Simulation summary

We ran RPBE//rev-vdW-DF2 on the reaction Ti(N(CH3)2)2Cl2* + H* → Ti(N(CH3)2)2Cl* + HCl* on Al-terminated γ-TiAl(110) (remark: may include the slab's own magnetism) and found that its activation energy E_a (reference: reactants adsorbed separately) is 2.13 eV.

We ran rev-vdW-DF2 on the reaction N2H4* + O* → NH2NH* + OH* on Ru(0001) precovered with 5.9 O per nm² (1.02 nm² cell) (remark: this method missed its lab check on clean surfaces' barriers; a lower minimum lies just before the saddle) and found that its activation energy E_a (reference: reactants adsorbed separately) is 0.27 eV.

We ran RPBE//rev-vdW-DF2 on the surface reaction RuCl2(CO)3(ads) + SiCl3(ads) → RuCl(CO)3(ads) + SiCl4(ads) on the Ru/Si-terminated (110) surface of CsCl-type RuSi (remark: only an estimate, as no saddle converged; further bonds break past the saddle) and found that its activation energy E_a (reference: reactants adsorbed separately) is 0.62 eV.

When the reaction Al(CH3CH(CH2)CH3)* + H* → Al* + CH3CH(CH3)CH3* on Al-terminated θ-CuAl2(001) is calculated with rev-vdW-DF2 (remark: this method missed its lab check; a lower minimum lies just before the saddle), the activation energy E_a (reference: reactants adsorbed separately) is 1.31 eV.

We ran rev-vdW-DF2 on the elementary step Al(CH3)2Cl2* + TaCl4* → Ta(CH3)Cl4* + Al(CH3)Cl2* on Al-terminated Al3Ta(110) (remark: this method missed its lab check; the program warned about an electronic state; the saddle is only one stage's, and another may be higher; DFT didn't follow the whole path; further bonds break past the saddle) and found that its activation energy E_a (reference: reactants adsorbed separately) is 2.22 eV.

We ran RPBE//rev-vdW-DF2 on cyclo[CH(O)CH2CHCHCHCH]* + O* → cyclo[CCH2CH(O)CHCHCH]* + OH* on Mo(110) and found that its activation energy E_a (reference: reactants adsorbed separately) is 1.53 eV.

When CH2CCH2* + O* → CH2CCH* + OH* on Ir(211) is calculated with optB88-vdW//rev-vdW-DF2 (remark: the same calculation in rev-vdW-DF2 missed its lab check), the activation energy E_a (reference: reactants adsorbed separately) is 1.80 eV.

We ran r2SCAN+rVV10//rev-vdW-DF2 on CH3N(CH)CHCN(CH3)CH3* + O* → CH3N(CH)CHCN(CH2)CH3* + OH* on Co(0001) (remark: the same calculation in rev-vdW-DF2 missed its lab check; its magnetic state may differ from rev-vdW-DF2's) and found that its activation energy E_a (reference: reactants adsorbed separately) is 1.19 eV.

We ran optB88-vdW//rev-vdW-DF2 on the reaction WOF4* + SiCl3* → WOF3* + SiCl3F* on Si-terminated tetragonal WSi2(112) (remark: the same calculation in rev-vdW-DF2 missed its lab check; further bonds break past the saddle) and found that its activation energy E_a (reference: reactants adsorbed separately) is 0.78 eV.

When CH3NCH2O* + O* → CH3NCHO* + OH* on Cu(111) is calculated with RPBE//rev-vdW-DF2, the activation energy E_a (reference: reactants adsorbed separately) is 0.71 eV.

When the reaction H2* + Cl* → HCl* + H* on Si-terminated C49-TiSi2(021) (axes a < c < b) is calculated with r2SCAN+rVV10//rev-vdW-DF2 (remark: the same calculation in rev-vdW-DF2 missed its lab check), the activation energy E_a (reference: reactants adsorbed separately) is 1.47 eV.

When the abstraction of one CH3CH(CH2)CH3 ligand from Al(CH3CH(CH2)CH3)3Cl* by Ir(CO)3* to yield Al(CH3CH(CH2)CH3)2Cl* and Ir(CH3CH(CH2)CH3)(CO)3* on Al/Ir-terminated IrAl(110) is calculated with optB88-vdW//rev-vdW-DF2 (remark: the same calculation in rev-vdW-DF2 missed its lab check; a bond is so stretched that an adsorbate may be little more than its pieces; the barrier may be far too high, as the path may not begin at the reactant's lowest pose; the path may not begin at the reactant's pose), the activation energy E_a (reference: reactants adsorbed separately) is 1.30 eV.

When the reaction Ru(EtCp)* + H* → Ru* + EtCpH* on Al-terminated RuAl(100) (EtCpH: 1-ethylcyclopentadiene) is calculated with optB88-vdW//rev-vdW-DF2 (remark: the same calculation in rev-vdW-DF2 missed its lab check; the saddle is only one stage's, and another may be higher; a much lower path may exist; DFT didn't follow the whole path), the activation energy E_a (reference: reactants adsorbed separately) is 2.59 eV.

We ran optB88-vdW//rev-vdW-DF2 on the reaction Ti(CH3CH(CH2)CH3)I3* + H* → TiI3* + CH3CH(CH3)CH3* on Al-terminated Al3Ti(110) (remark: the same calculation in rev-vdW-DF2 missed its lab check; the path may rise further; only an estimate, as no saddle converged) and found that its activation energy E_a (reference: reactants adsorbed separately) is 0.74 eV.

When the reaction RhH* + H* → Rh* + H2* on Al/Rh-terminated RhAl(110) is calculated with r2SCAN+rVV10//rev-vdW-DF2 (remark: the same calculation in rev-vdW-DF2 missed its lab check; only an estimate, as no saddle converged), the activation energy E_a (reference: reactants adsorbed separately) is 1.32 eV.

We ran RPBE//rev-vdW-DF2 on the reaction Rh(CH2CHCHCH2)* + O* → Rh* + CH2CHCHCH2O* on Rh(111) (remark: the saddle is only one stage's, and another may be higher; DFT didn't follow the whole path) and found that its activation energy E_a (reference: reactants adsorbed separately) is 1.81 eV.

We ran rev-vdW-DF2 on the surface step AlH3* + ScI3* → AlH3I* + ScI2* on the Al/Sc-terminated (111) face of Al3Sc (remark: this method missed its lab check; the barrier may be too low, as DFT didn't follow the whole path; the top lies below the separated reactants or products) and found that its activation energy E_a (reference: reactants adsorbed separately) is 1.39 eV.

We ran RPBE//rev-vdW-DF2 on the reaction WO2Cl2* + SiH3* → WO2Cl* + SiH3Cl* on W(110) (remark: a pose with a barely broken bond is lower) and found that its activation energy E_a (reference: reactants adsorbed separately) is 0.94 eV.